DFT results

| Formula | Symmetry | Case | Functional | Remark | Result | lab value |
|---|---|---|---|---|---|---|
| ZnSn5O6 | Pmm2 | isolated sheet, 2-layer slab | r2SCAN+rVV10 | doubtful | electron affinity 3.00 eV | - |
| TaNbAsP | Imm2 | (010) surface, 5.1 Å film | DFT-PBE | - | surface energy 2.51 J/m² | - |
| rock-salt YN | Fm-3m | (0 0 1) surface, film thickness 12.1 Å | BLYP | - | computed band gap 0.30 eV | bulk YN (Fm-3m): band gap = 1.5 eV |
| w-BN | P63mc | - | WC | - | computed band gap 5.08 eV | BN (hexagonal, P63/mmc): band gap = 6.4 eV (approximate) |
| ZnHgS2 | P3m1 | (11-20) surface, film thickness 5.9 Å | HSEsol | - | ionization potential 6.65 eV | - |
| WTaS3Se | P3m1 | vanadium on the Ta site, 1/4 substitution | PBE+D3(BJ) | - | substitution energy 0.31 eV | - |
| monoclinic GaAlO3 | - | - | DFT-PBE | - | mean electron effective mass 0.31 electron masses | - |
| InGaN2 | Cm | (010) surface, 8.4 Å film | PBE0@PBE | - | ionization potential 6.57 eV | - |